Simulation summary

## amorphous SiO$_{2}$ with 4.1 OH per 100 Å² of surface, reaction O-H* + Hf(MeCp)2Me(OMe) → O-Hf(MeCp)2Me* + MeOH (Hf(MeCp)2Me(OMe) = methoxo(methyl)bis(methylcyclopentadienyl)hafnium), surface cell area 1.45 nm², p = 10 Pa
transition-state theory on optB88-vdW//r2SCAN+rVV10 results
remark: r2SCAN+rVV10 missed its lab check on sticking probabilities; one patch of a glass that a learned potential made; the reference surface relaxed to a lower form; the slab has a lower form
log10 of the net rate per site in s⁻¹ at 150 °C, for this reaction in the absence of competing ones: 2.7
log10 of the net rate per site in s⁻¹ at 250 °C, for this reaction in the absence of competing ones: 3.9
log10 of the net rate per site in s⁻¹ at 350 °C, for this reaction in the absence of competing ones: 3.5
log10 of the net rate per site in s⁻¹ at 450 °C, for this reaction in the absence of competing ones: 2.5

## amorphous Si3N4 with 4.3 NH2 and 4.3 NH per nm², reaction RuO4 → RuO4* (in which the surface's Si-N bond parts) at a full inhibitor layer of hexafluoroacetylacetone (enol) (bound by Hhfac + NH2* → C5HO2F6* + NH3; 1.7 per nm²), less one molecule per cell,, 1.16 nm² cell, gas at 10 Pa
transition-state theory on rev-vdW-DF2//r2SCAN+rVV10 results
remark: not checked against measurements; a structure isn't fully relaxed; from a constrained structure, not a true saddle; its edge-sharing tetrahedra may be unusually reactive; one patch of a glass that a learned potential made; the final products' energy is unknown; the slab has a lower form; with estimated vibrations
log10 of the net rate per site in s⁻¹ at 150 °C, for this reaction in the absence of competing ones: -32.5
log10 of the net rate per site in s⁻¹ at 250 °C, for this reaction in the absence of competing ones: -26.1
log10 of the net rate per site in s⁻¹ at 350 °C, for this reaction in the absence of competing ones: -21.7